Simulation summary

LiMnSb (#216) / r2SCAN+rVV10 / formation enthalpy -0.4 eV/atom
AlSCl (#14) / r2SCAN+rVV10 / formation enthalpy -1.5 eV/atom
Rh2AlSi (#225) / r2SCAN meta-GGA / formation enthalpy -0.8 eV/atom
LiSbS2 (I41/amd) / HSE06 hybrid DFT / formation enthalpy -0.7 eV/atom
ScTe (Fm-3m) / r2SCAN+rVV10 / formation enthalpy -1.3 eV/atom
Hg3(SO4)S2 (#8) / rev-vdW-DF2 / formation enthalpy -0.7 eV/atom
CsAu2Ga (R-3m) / r2SCAN meta-GGA / formation enthalpy -0.3 eV/atom
Li2Au (#191) / r2SCAN meta-GGA / formation enthalpy -0.4 eV/atom
BaCuInS3 (#63) / r2SCAN meta-GGA / formation enthalpy -1.2 eV/atom
LaPdSn (P-62m) / r2SCAN meta-GGA / formation enthalpy -1.0 eV/atom
NaMgSb (#129) / r2SCAN+rVV10 / formation enthalpy -0.6 eV/atom
Hf2SnC MAX phase (P63/mmc) / r2SCAN+rVV10 / formation enthalpy -0.9 eV/atom
LiZn2 (#65) / r2SCAN meta-GGA / formation enthalpy -0.2 eV/atom
Cu5SnSb3 (#44) / r2SCAN+rVV10 / formation enthalpy 0.1 eV/atom
BaTeSe6 (#148) / r2SCAN+rVV10 / formation enthalpy -0.5 eV/atom
SrSn2Bi2 (#166) / r2SCAN meta-GGA / formation enthalpy -0.4 eV/atom
Tl2GeTeO6 (#146) / HSE06 hybrid DFT / formation enthalpy -1.2 eV/atom
LaIrP (#194) / r2SCAN meta-GGA / formation enthalpy -1.3 eV/atom
Rh2PdH2 (#139) / r2SCAN meta-GGA / formation enthalpy 0.1 eV/atom
TlPb2Ta3O10 (#25) / r2SCAN meta-GGA / formation enthalpy -2.5 eV/atom
CaPb2Cl6 (Immm) / r2SCAN+rVV10 / formation enthalpy -1.9 eV/atom
RbPdH3 (#221) / r2SCAN meta-GGA / formation enthalpy -0.1 eV/atom
Li2PtZnGa2 (#164) / r2SCAN meta-GGA / formation enthalpy -0.5 eV/atom
FeF2 (Pbca) / r2SCAN meta-GGA / formation enthalpy -2.3 eV/atom; vs experimental value: FeF2 (P42/mnm): formation enthalpy -711.3 kJ/mol (298 K)